First-principles data

KLaFe2O6 (space group P4/mmm) by r2SCAN meta-GGA → D_calc 5.68 g/cc, cohesive energy 5.28 eV/atom, density of states at the Fermi level 0.119 per eV per atom
HfIrAl (space group Pnma) by r2SCAN meta-GGA → D_calc 12.93 g/cc, formation energy ΔEcp relative to the most competing phases -62 meV per atom, cohesive energy 6.71 eV/atom, density of states at the Fermi level 0.43 per eV per atom
SrAs2O6 (space group P-31m) by r2SCAN meta-GGA → D_calc 4.93 g/cc, formation energy ΔEcp relative to the most competing phases -93 meV per atom, cohesive energy 4.66 eV/atom
Y3Fe8Al (space group R3m) by r2SCAN meta-GGA → D_calc 6.40 g/cc, formation energy ΔEcp relative to the most competing phases 47 meV per atom, cohesive energy 4.49 eV/atom, density of states at the Fermi level 0.41 per eV per atom
YAlHfO5 (space group C2/c) by DFT (PBE) → D_calc 5.97 g/cc, formation energy ΔEcp relative to the most competing phases 72 meV per atom, cohesive energy 7.01 eV/atom
KRa2IO6 (space group R-3) by r2SCAN meta-GGA → D_calc 7.06 g/cc, formation energy ΔEcp relative to the most competing phases -61 meV per atom, cohesive energy 4.10 eV/atom
CaMnNi4As4 (space group I-4m2) by r2SCAN+rVV10 → D_calc 6.31 g/cc, formation energy ΔEcp relative to the most competing phases 128 meV per atom, cohesive energy 4.19 eV/atom, density of states at the Fermi level 0.59 per eV per atom
Ta2MnB2 (space group P4/mbm) by DFT (PBE) → D_calc 12.93 g/cc, formation energy ΔEcp relative to the most competing phases 14 meV per atom, cohesive energy 7.23 eV/atom, density of states at the Fermi level 0.53 per eV per atom